compound & symmetry & case & theory & remark & magnetic moment [μ_B/atom] \\
\hline
Ge2MnSe4 & C2/m & spins 120° spiral & DFT (PBEsol) & - & 0.00 \\
PbFeBa₂O₆ & Fm3̄m, #225 & - & LDA+U+SOC & not the ground state & 0.40 \\
FeCrSr₄O₆ & C2/m, #12 & - & DFT (r2SCAN) & - & 0.00 \\
AgPd₃Fe & Cmcm, #63 & - & HISS & - & 0.80 \\